Calculated properties

At the DFT (LDA) level, polar Pca2₁ ZrO2 with cation-site fractions of 6.25% Y and 6.25% V (mechanically free, single Zr28Y2V2O64 SQS, monodomain, long axis as 1, polarization as 3, sign of P taken from the fluorite reference) (remark: not checked against measurements; uncertain, as one strain is very soft; functionals disagree widely) shows a piezoelectric strain constant d33 of -3.3 pm/V.

According to DFT-PBEsol, Pca2₁ HfO2 with 6.25% Ag on cation sites, compensated by vacancies on 4.69% of O sites (mechanically free, single Hf30Ag2O61 SQS, monodomain, long axis as 1, polarization as 3, sign of P taken from the fluorite reference) (remark: not checked against measurements; uncertain, as one strain is very soft) has a piezoelectric strain constant d33 of -1.3 pm/V, a piezoelectric strain constant d31 of 2.5 pm/V, a piezoelectric strain constant d32 of -3.9 pm/V, a piezoelectric strain constant d15 of 5.1 pm/V and a piezoelectric strain constant d24 of 13.8 pm/V.

At the DFT-HSE06 level, wurtzite Al0.67Sc0.33N with Ca on 8.33% of the cation sites and Ti on 8.33% of the cation sites (stress-free, one quasi-random Al24Sc16Ti4Ca4N48 cell, single domain) (remark: the same calculation in r2SCAN+rVV10 missed its lab check; uncertain, as one strain is very soft; functionals disagree widely) shows a piezoelectric strain constant d33 of 39.4 pm/V.

At the r²SCAN+rVV10 level, wurtzite-type ZnS with calcium substituted on 4.17% of the cation sites (unstressed single-domain crystal, disorder represented by a single Zn46Ca2S48 quasirandom cell) (remark: not checked against measurements) shows a piezoelectric strain constant d33 of 4.2 pm/V, a piezoelectric strain constant d31 of -2.3 pm/V, a piezoelectric strain constant d15 of -5.5 pm/V and a thin-film piezoelectric coefficient d33,f along c, substrate-clamped of 2.48 pm/V.

According to DFT-PBEsol, polar orthorhombic (Pca21) ZrO2 with La on 9.38% of the cation sites and V on 9.38% of the cation sites (stress-free, one quasi-random Zr26La3V3O64 cell, single domain, axis 1 the long one and 3 along the polarization as counted from fluorite) (remark: not checked against measurements; the polar phase is strongly distorted; uncertain, as one strain is very soft) has a piezoelectric strain constant d33 of 0.3 pm/V, a piezoelectric strain constant d31 of -22.4 pm/V, a piezoelectric strain constant d32 of -8.4 pm/V, a piezoelectric strain constant d15 of -17.5 pm/V and a piezoelectric strain constant d24 of 18.6 pm/V.

At the DFT-PBEsol level, polar orthorhombic (Pca21) HfO2 with Sr on 6.25% of the cation sites and W on 6.25% of the cation sites (stress-free, one quasi-random Hf28Sr2W2O64 cell, single domain, axis 1 the long one and 3 along the polarization as counted from fluorite) (remark: not checked against measurements) shows a piezoelectric strain constant d33 of -2.4 pm/V, a piezoelectric strain constant d31 of -4.7 pm/V, a piezoelectric strain constant d32 of -1.5 pm/V, a piezoelectric strain constant d15 of -3.1 pm/V, a piezoelectric strain constant d24 of 8.5 pm/V and a thin-film piezoelectric coefficient d33,f along c, substrate-clamped of -4.30 pm/V.

At the DFT-PBEsol level, polar Pca2₁ ZrO2 with cation-site fractions of 6.25% Y and 3.12% Mo (mechanically free, single Zr29Y2MoO64 SQS, monodomain, long axis as 1, polarization as 3, sign of P taken from the fluorite reference) (remark: not checked against measurements) shows a piezoelectric strain constant d33 of -2.8 pm/V, a piezoelectric strain constant d31 of -3.9 pm/V, a piezoelectric strain constant d32 of -3.2 pm/V, a piezoelectric strain constant d15 of -3.6 pm/V, a piezoelectric strain constant d24 of 10.3 pm/V and a thin-film piezoelectric coefficient d33,f along c, substrate-clamped of -5.00 pm/V.

According to DFT (LDA), cation–anion codoped Pca2₁ HfO2 (Sc on 6.25% of cation sites, H on 3.12% of anion sites) (mechanically free, single Hf30Sc2O62H2 SQS, monodomain, long axis as 1, polarization as 3, sign of P taken from the fluorite reference) (remark: not checked against measurements) has a piezoelectric strain constant d33 of -2.3 pm/V, a piezoelectric strain constant d31 of -1.3 pm/V, a piezoelectric strain constant d32 of -1.9 pm/V, a piezoelectric strain constant d15 of -1.6 pm/V, a piezoelectric strain constant d24 of 6.8 pm/V and a thin-film piezoelectric coefficient d33,f along c, substrate-clamped of -3.37 pm/V.

According to DFT-r2SCAN, polar orthorhombic (Pca21) Hf0.5Zr0.5O2 with Li on 6.25% of the cation sites and compensating vacancies on 4.69% of the O sites (stress-free, one quasi-random Hf15Zr15Li2O61 cell, single domain, axis 1 the long one and 3 along the polarization as counted from fluorite) (remark: not checked against measurements; the polar phase is strongly distorted; functionals disagree widely) has a piezoelectric strain constant d33 of 0.4 pm/V and a thin-film piezoelectric coefficient d33,f along c, substrate-clamped of 0.01 pm/V.

According to DFT-PBEsol, o-HfO2 (Pca21) with 12.5 cation % La filled layer by layer into adjacent cation planes stacked along [001] and compensating vacancies at 3.12% of the O positions (zero stress, Hf28La4O62 supercell, single domain, axis 1 ∥ long axis, axis 3 ∥ P (fluorite reference)) (remark: not checked against measurements; the polar phase is strongly distorted) has a piezoelectric strain constant d33 of -2.2 pm/V, a piezoelectric strain constant d31 of -0.1 pm/V, a piezoelectric strain constant d32 of -1.3 pm/V, a piezoelectric strain constant d15 of -0.1 pm/V, a piezoelectric strain constant d24 of 6.8 pm/V and a thin-film piezoelectric coefficient d33,f along c, substrate-clamped of -2.70 pm/V.

According to DFT (LDA), Y,Gd-codoped polar orthorhombic (Pca2_1) ZrO2 with Y on 3.12% and Gd on 3.12% of the cation sites and compensating vacancies on 1.56% of the O sites (mechanically free, single Zr30YGdO63 SQS, monodomain, long axis as 1, polarization as 3, sign of P taken from the fluorite reference) (remark: not checked against measurements) has a piezoelectric strain constant d33 of -3.7 pm/V, a piezoelectric strain constant d31 of 0.6 pm/V, a piezoelectric strain constant d32 of -3.4 pm/V, a piezoelectric strain constant d15 of -1.1 pm/V, a piezoelectric strain constant d24 of 9.4 pm/V and a thin-film piezoelectric coefficient d33,f along c, substrate-clamped of -4.65 pm/V.

At the DFT-HSE06 level, polar Pca2₁ Hf0.5Zr0.5O2 with cation-site fractions of 3.12% La and 3.12% P (mechanically free, single Hf15Zr15LaPO64 SQS, monodomain, long axis as 1, polarization as 3, sign of P taken from the fluorite reference) (remark: not checked against measurements) shows a piezoelectric strain constant d33 of -1.2 pm/V, a piezoelectric strain constant d31 of -5.6 pm/V, a piezoelectric strain constant d32 of -2.0 pm/V, a piezoelectric strain constant d15 of -3.6 pm/V, a piezoelectric strain constant d24 of 6.6 pm/V and a thin-film piezoelectric coefficient d33,f along c, substrate-clamped of -3.45 pm/V.

According to DFT-r2SCAN, polar orthorhombic (Pca21) HfO2 with Sr on 3.12% of the cation sites and Nb on 6.25% of the cation sites (stress-free, one quasi-random Hf29Nb2SrO64 cell, single domain, axis 1 the long one and 3 along the polarization as counted from fluorite) (remark: not checked against measurements) has a piezoelectric strain constant d33 of -1.5 pm/V, a piezoelectric strain constant d31 of -4.8 pm/V, a piezoelectric strain constant d32 of -1.8 pm/V, a piezoelectric strain constant d15 of -3.3 pm/V, a piezoelectric strain constant d24 of 7.9 pm/V and a thin-film piezoelectric coefficient d33,f along c, substrate-clamped of -3.36 pm/V.

At the DFT-HSE06 level, polar Pca2₁ ZrO2 with cation-site fractions of 6.25% Mg and 6.25% W (mechanically free, single Zr28Mg2W2O64 SQS, monodomain, long axis as 1, polarization as 3, sign of P taken from the fluorite reference) (remark: not checked against measurements) shows a piezoelectric strain constant d33 of -2.6 pm/V, a piezoelectric strain constant d31 of -11.5 pm/V, a piezoelectric strain constant d32 of -2.2 pm/V, a piezoelectric strain constant d15 of -7.8 pm/V, a piezoelectric strain constant d24 of 6.9 pm/V and a thin-film piezoelectric coefficient d33,f along c, substrate-clamped of -5.16 pm/V.

At the DFT-r2SCAN level, cation–anion codoped Pca2₁ ZrO2 (Al on 6.25% of cation sites, Cl on 3.12% of anion sites) (mechanically free, single Zr30Al2O62Cl2 SQS, monodomain, long axis as 1, polarization as 3, sign of P taken from the fluorite reference) (remark: not checked against measurements; uncertain, as one strain is very soft) shows a piezoelectric strain constant d33 of -2.5 pm/V, a piezoelectric strain constant d31 of -10.0 pm/V, a piezoelectric strain constant d32 of -3.1 pm/V, a piezoelectric strain constant d15 of -10.2 pm/V and a piezoelectric strain constant d24 of 6.1 pm/V.

According to DFT-PBEsol, Be and Ge co-doped wurtzite GaN (4.17% and 4.17% of cation sites, respectively) (unstressed single-domain crystal, disorder represented by a single Ga44Be2Ge2N48 quasirandom cell) (remark: the same calculation in r2SCAN+rVV10 missed its lab check) has a piezoelectric strain constant d33 of 2.5 pm/V, a piezoelectric strain constant d31 of -1.4 pm/V, a piezoelectric strain constant d15 of -2.9 pm/V and a thin-film piezoelectric coefficient d33,f along c, substrate-clamped of 1.85 pm/V.